## AuGaMg4 [#123]
r2SCAN meta-GGA results
remark: metallic, and in good metals electrons carry most of the heat
K/μ: 2.81
longitudinal speed of sound: 4.10 km s⁻¹
S-wave velocity V_S: 2.02 km s⁻¹
v_m: 2.26 km s⁻¹
Debye temperature θ_D: 240 K
minimum phonon thermal conductivity: 0.58 W/(m·K)

## Fr3KTe2 [P-4m2]
HSE06 hybrid DFT results
calculated E_gap: 2.09 eV

## LaYO2I2 [P4mm]
r2SCAN+rVV10 shifted to the HSE06 gap results
refractive index at 589 nm (E ⊥ c): 2.20
refractive index n_c at 589 nm: 2.09

## Y4Ge2SeS [P2/m]
r2SCAN meta-GGA results
V_zz at the Se nucleus: -3.41 ×10²¹ V/m²
η_Q(Se): 0.26
V_zz at the S nucleus: -1.44 ×10²¹ V/m²
η_Q(S): 0.24
magnitude of the S quadrupole coupling constant: 2.42 MHz
highest-frequency S NQR line: 1.22 MHz

## Y5Sc4Rh4 [I4/m]
r2SCAN meta-GGA results
spectral width of the hyperbolic regime: 0.00 eV
mean interband ε″ (800–2500 nm): 37

## hexagonal InMnO3 [#185]
r2SCAN+U results
spontaneous magnetization: 0.27 T

## AsBiGaO6 [#163]
r2SCAN meta-GGA results
⟨q_Bader⟩(Bi): 2.30 e
⟨q_Bader⟩(Ga): 2.03 e
⟨q_Bader⟩(As): 2.88 e
⟨q_Bader⟩(O): -1.20 e

## Br6TiU [#12]
r2SCAN+U+rVV10 results
m_h* along [101]: 0.99 m_e
b-axis hole mass m_h,b: 20 m_e
m_h* along [10−1]: 22 m_e

## LaMgRh [#62]
r2SCAN meta-GGA results
unscreened Drude plasma frequency ħω_p: 2.52 eV
minimum unscreened plasma energy over polarizations: 1.91 eV
lowest plasmon energy ħω_pl: 11.93 eV
fraction of incident sunlight absorbed by an opaque specimen: 41 %
T_vis of a 10 nm film: 23 %
spectral width of the hyperbolic regime: 0.00 eV

## HoPr2Rb3Te6 [#12]
r2SCAN+rVV10 results
ΔH_f: -1.66 eV/atom

## ordered Ga0.5Al0.5Te0.5S0.5 [#156]
r2SCAN shifted to the HSE06 gap + spin-orbit coupling results
long-wavelength refractive index: 2.69
ε_inf: 7.24
index of refraction at 589 nm: 2.96
birefringence Δn at long wavelengths: 0.149
birefringence at 589 nm: 0.132
direct optical absorption onset E_onset at 1 μm⁻¹: 1.90 eV

## Al5S8 [#216]
r2SCAN meta-GGA results
CIELAB lightness: 43
a* (CIELAB colour): -3
CIELAB yellow-blue coordinate b*: -7
CIELAB chroma C*: 8